Simulation summary

With PET-MAD-S 1.6 (machine-learned potential), we obtain for titanium tantalum indium carbide (Ti3TaIn2C2) [P3m1] a heat of formation of -0.76 eV/atom.
Calculations on intermetallic PdBi2 [Cmce] with PET-MAD-S 1.6 (machine-learned potential) yield a heat of formation of -0.13 eV/atom.
With HSE06, we obtain for hafnium zirconium tungsten germanide (HfZrW2Ge2) [I4mm] a heat of formation of -0.49 eV/atom.
With SevenNet-0 (machine-learned potential), we obtain for hafnium aluminum carbide (Hf2AlC) [R3m] a heat of formation of -0.71 eV/atom.
With PET-OMAD-S (machine-learned potential), we obtain for lanthanum niobium silicide (LaNbSi3) [P63/mmc] a heat of formation of -0.66 eV/atom.
With PET-OMat-S (machine-learned potential), we obtain for TiW3CN3 [Pmm2] a heat of formation of -0.66 eV/atom.
With LAK, we obtain for lead tin sulfide (Pb3SnS4) [C2/m] a heat of formation of -0.69 eV/atom.
With rMS-RPBEl, we obtain for LaYPS [R3m] a heat of formation of -1.92 eV/atom.
With mBEEF, we obtain for intermetallic Mg2AuIn [P4/mmm] a heat of formation of -0.42 eV/atom.
Calculations on TaMoSi2As2 [P4mm] with HSE06 yield a heat of formation of -0.46 eV/atom.
With r2SCAN+D3(BJ), we obtain for HgZn3S3Se [R3m] a heat of formation of -0.77 eV/atom.
With MACE-MPA-0 (machine-learned potential), we obtain for intermetallic RuIr2Ag [P3m1] a heat of formation of 0.23 eV/atom.